First-principles data

We ran r2SCAN on the v_Ga-v_N associate in α-gallium nitride (in the q = 0 charge state) (remark: such values missed their lab check, which had only other elements) and found that its gallium 2p initial-state core-level shift (CLS) in binding energy with respect to the pristine crystal, for the one atom with the lower value among 2 inequivalent types 2.8 Å from the center of the defect is 1.09 eV, its mean Ga 2p BE shift vs. defect-free bulk in the initial-state approximation (2 atoms 2.8 Å from the defect centre, higher-valued of 2 groups at this distance) is 1.17 eV, its Ga 2p binding energy shift relative to defect-free bulk in the initial-state approximation (single atom 3.0 Å from the defect centre) is -0.30 eV, its Ga 2p binding-energy shift from the defect-free crystal in the initial-state approximation (average of 4 atoms 3.3 Å from the defect center) is -0.49 eV, its Ga 2p binding-energy shift from the defect-free crystal in the initial-state approximation (average of 2 atoms 3.7 Å from the defect center) is -0.59 eV and its Ga 2p binding energy shift relative to defect-free bulk in the initial-state approximation (single atom 3.9 Å from the defect centre) is -0.62 eV. We ran r2SCAN on In_Ga in monoclinic gallium oxide (q = 0, 6-fold coordinated Ga site, host Ga–O bond lengths 1.94–2.07 Å) (remark: such values missed their lab check, which had only other elements) and found that its Ga 2p binding-energy shift from the defect-free crystal in the initial-state approximation (average of 2 atoms 3.1 Å from the defect center) is -0.04 eV, its Ga 2p binding-energy shift from the defect-free crystal in the initial-state approximation (average of 2 atoms 3.2 Å from the defect center) is 0.01 eV, its Ga 2p binding-energy shift from the defect-free crystal in the initial-state approximation (average of 3 atoms 3.3 Å from the defect center) is 0.00 eV, its Ga 2p binding energy shift relative to defect-free bulk in the initial-state approximation (single atom 3.4 Å from the defect centre) is -0.04 eV and its Ga 2p binding energy shift relative to defect-free bulk in the initial-state approximation (single atom 4.6 Å from the defect centre) is 0.06 eV.